First-principles data

AgCa2Mg (P21/m) by DFT (r2SCAN) → calculated density 3.027 g cm⁻³, mean nearest-neighbour (NN) spacing 3.026 Å, lattice parameter a 6.494 Å, unit-cell parameter b 4.980 Å, lattice parameter c 7.740 Å, angle between the a and c axes of the conventional cell 111.5 degrees
Co5Cu (P-6m2) by DFT (r2SCAN) (remark: doubtful: it includes the strain energy of another functional's geometry) → ΔE_f 0.06 eV atom⁻¹
ordered TlAgSe0.5S0.5 (P4mm), SL with (m, n) = (1, 1) by MS2 → ΔE_f -0.16 eV atom⁻¹
ordered HfRuSi0.5Ge0.5 (P-6m2), SL with (m, n) = (1, 1) by MACE-MPA-0 (machine-learned potential) → B_0 166 GPa
rocksalt magnesium selenide by WC → calculated bandgap energy 1.81 eV; vs experimental value: MgSe (zinc blende, F-43m): band gap 4.05 eV (300 K)
CdZn2Sb2 (P-3m1) by hybrid DFT (HSE06) → calculated bandgap energy 0.00 eV
C2CuK (P4/mmm) by DFT (PBEsol) → calculated bandgap energy 1.66 eV
CoNiIr4Si4 (P-3m1), 2 + 2 superlattice by MACE-MPA-0 (machine-learned potential) → atomic volume 13.6 A^3/atom
BiCoInNi (Pmn21) by hybrid DFT (HSE06) → electronic density of states near the Fermi level (within about 0.4 eV) 0.438 states/eV per atom
AlMg2Y3 (P-3m1) by DFT (LDA) → electronic density of states near the Fermi level (within about 0.4 eV) 0.893 states/eV per atom
SSb2Se2, 2D sheet, bilayer, parallel stacking, Se over S by r2SCAN+D4 → ionization potential (IP) 5.36 eV
Hf2Ga (I4/mcm) by DFT (PBEsol) → refractive index at 589 nm 2.876, imaginary refractive index (193 nm) 2.531
Ag2AuBaPt2 (Cccm) by DFT (r2SCAN) → electronic density of states near the Fermi level (within about 0.4 eV) 0.316 states/eV per atom
AgNi2Pb (I4/mmm) by MACE-MPA-0 (machine-learned potential) → ΔE_f 0.21 eV atom⁻¹
ordered PdAl0.5Ga0.5 (P4/mmm), SL with (m, n) = (3, 3) by DFT (PBEsol) → atomic volume 14.2 A^3/atom
Cr2Se2Te2Ti (P21/m), SL with (m, n) = (2, 2) by PET-OMat-S (machine-learned potential) → atomic volume 22.4 A^3/atom